Crystal	Space group	Case	Functional	Remark	Surface energy [J/m²]	measured
(0001) hcp indium metal surface	-	13.2 Å film	DFT (LDA)	doubtful: it includes the strain energy of another functional's geometry	0.51	In (I4/mmm): mean surface energy 0.63 J/m² (generally measured just below melting point)
Mg5S3Se2	Cm	(010) surface, 6.1 Å film	DFT (PBE)	doubtful: it includes the strain energy of another functional's geometry	0.54	-
thorium hexaboride (ThB6)	Pm-3m	(311) surface plane, 6.2 Å film	SevenNet-0 (machine-learned potential)	-	1.49	-
(11-20) ZnMgSSe surface	R3m	6.0 Å film	WC	doubtful: it includes the strain energy of another functional's geometry	0.52	-
SnP	I4mm	(100) surface, 11.6 Å film	optB86b-vdW	doubtful: it includes the strain energy of another functional's geometry	0.73	-
TiCrN2 (titanium chromium nitride)	P4/mmm	(110) surface plane, 8.4 Å film	DFT (r2SCAN)	doubtful: it includes the strain energy of another functional's geometry	1.40	-
NiAg3 intermetallic	Pm-3m	(111) surface plane, 11.3 Å film	DFT (r2SCAN)	doubtful: it includes the strain energy of another functional's geometry	1.05	-
NaYZnN2 (sodium yttrium zinc nitride)	I4mm	(100) surface plane, 3.5 Å film	DFT (PBE)	-	0.75	-
(11-20) Ga2NAs surface	P3m1	3.6 Å film	PET-OMat-S (machine-learned potential)	-	0.01	-
Ta2VC3 (tantalum vanadium carbide)	P-3m1	(10-10) surface plane, 8.1 Å film	DFT (PBE)	-	3.24	-
RhSn intermetallic	P2_13	(001) surface plane, 10.3 Å film	optB88-vdW	doubtful: it includes the strain energy of another functional's geometry	0.93	-
cuprite (dicopper oxide)	-	(111) surface plane, 7.3 Å film	DFT (r2SCAN)	-	0.99	-
(010) Al4GaP4As surface	Cm	5.9 Å film	DFT (PBE)	-	0.87	-
LiC6	P6/mmm	(10-10) surface, 3.7 Å film	DFT (PBE)	doubtful: it includes the strain energy of another functional's geometry	3.61	-
ZrTi2FeNi2 intermetallic	P2_1/m	(010) surface plane, 6.2 Å film	MACE-MPA-0 (machine-learned potential)	doubtful	1.94	-
HfZrAu4 intermetallic	C2/m	(100) surface plane, 13.1 Å film	DFT (PBE)	doubtful: it includes the strain energy of another functional's geometry	1.67	-